Simulation summary

With HSE, we obtain for the neutral point defect Al_As in trigonal ordered AlAs₀.₂₅Sb₀.₇₅ (space group P3m1) (supercell of 72 atoms) a calculated largest energy gap near the Fermi level of 0.313 eV, a total magnetization of the cell of 2 μB and a max. atomic spin moment m_s of 0.123 μB.
Calculations on a two-dimensional structure of Mo1 S4 Te2 W2 with SCAN yield a calculated largest energy gap near the Fermi level of 1.433 eV and a calculated energy gap between occupied and unoccupied states of 1.433 eV.
Calculations on the point defect P_Mo in MoO₃-II (site fraction 1/8) with HSE yield a calculated largest energy gap near the Fermi level of 2.327 eV, a calculated energy gap between occupied and unoccupied states of 2.327 eV, a total magnetization of the cell of 1 μB and a max. atomic spin moment m_s of 0.653 μB. Experimentally, undoped MoO3 (Pnma) has a band gap of 2.9 eV (direct).
With HSE, we obtain for monoclinic Al1 Na1 Se2 (space group C2/m) a calculated largest energy gap near the Fermi level of 3.623 eV and a calculated energy gap between occupied and unoccupied states of 3.623 eV.
Calculations on the point defect In_Ge (next to 2 Ge and 2 Si) in monoclinic Ge2 Si1 (space group Cm) (site fraction 1/24) with HSE yield a calculated largest energy gap near the Fermi level of 0.409 eV and a calculated energy gap between occupied and unoccupied states of 0.000 eV.
With DFT-LDA, we obtain for the neutral point defect Pᵢ in monoclinic Al5 As3 Ga1 P3 (space group Pm) (supercell of 24 atoms) a calculated largest energy gap near the Fermi level of 0.277 eV and a calculated energy gap between occupied and unoccupied states of 0.000 eV.
Calculations on the point defect Cl_S (site 6 of 7) in monoclinic Ge1 S7 Sb4 (space group P2₁/m) (site fraction 1/28) with rVV10 yield a calculated largest energy gap near the Fermi level of 0.843 eV and a calculated energy gap between occupied and unoccupied states of 0.000 eV.
With GGA-PBEsol, we obtain for triclinic B1 Ge5 N8 (space group P1) (dopants far apart) (remark: doubtful: the moment doesn't fit the electron count, so bands are partly filled on this k-mesh) a calculated largest energy gap near the Fermi level of 2.637 eV and a calculated energy gap between occupied and unoccupied states of 0.000 eV.
With PBEsol+U, we obtain for the point defect Re_Mn in a sheet of Mg1 Mn2 O8 (site fraction 1/6) a calculated largest energy gap near the Fermi level of 2.072 eV and a calculated energy gap between occupied and unoccupied states of 2.072 eV.
Calculations on the point defect Ga_Al (site 2 of 2) in triclinic Al2 Se1 Te3 Zn1 (space group P1) (10% Ga-doped) with HSE yield a calculated largest energy gap near the Fermi level of 2.302 eV and a calculated energy gap between occupied and unoccupied states of 2.302 eV.
Calculations on cubic ordered LiCl₀.₇₅Br₀.₂₅ (space group Pm3̄m) with HSE yield a calculated largest energy gap near the Fermi level of 7.465 eV and a calculated energy gap between occupied and unoccupied states of 7.465 eV.
With GW (G0W0 from r²SCAN), we obtain for Al substituting for Ga (site 3 of 7) in InGa7P8 (space group R3m) (1 in 21) a calculated largest energy gap near the Fermi level of 1.784 eV and a calculated energy gap between occupied and unoccupied states of 1.784 eV.